Calculated properties

When the Ru (101̄1) GB with C at both interstitial site 2 and the small-volume substitutional site is calculated with PET-MAD (a learned potential), the ΔE_seg per defect is -0.119 eV and the excess volume Vex is 0.984 Å. We ran CCSD(T) at the basis limit on the formation of H₃Si–GeH₂–SiH₃ from GeH₂ and H₃Si–SiH₃ by insertion and found that its insertion barrier height is 13.25 kJ/mol, its ΔE_rxn is -182.39 kJ/mol and its ΔEST of the inserting species is 112.28 kJ/mol. We ran a tunnelling model on r2SCAN (VASP, relaxed, spin orbit: False) on Sb substituting for Si in atomic plane 5 of the interface between amorphous Ti₀.₅₀(Si,Ge)0.50 and Si₀.₅Ge₀.₅ (site 1, coordinated by 2 Ge and 2 Si, sample 2) and found that its log base 10 of the area-specific contact resistance in Ω cm² is -9.54. When form II of the molybdenum Σ19(116) grain boundary with both its spacious and its compressed atomic site vacant is calculated with PET-MAD (a learned potential), the ΔE_seg per defect is -2.84 eV, the grain boundary formation energy is 1.87 J/m^2 and the excess volume Vex is 0.198 Å.